Calculated properties

Compound, Symmetry, Case, Theory, Remark, Change in rigid work of separation per Al atom relative to the pure crystal [eV], Rigid-block cohesive strength estimated at the separation of maximum traction in r2SCAN [GPa], "Peak traction change Δσ_max/σ_max,0 relative to the pure crystal (estimated at the r²SCAN peak opening) [%]"
copper, #225, "(111) cleavage through a layer of substitutional Al on Cu sites, Al areal density 4.52 nm⁻², i.e. 1 per 4 in-plane primitive cells, uncharged cell, interlayer spacing 2.06 Å at the cut", PBEsol on rescaled r2SCAN geometries, not checked against measurements, -0.22, 22.6, -4.6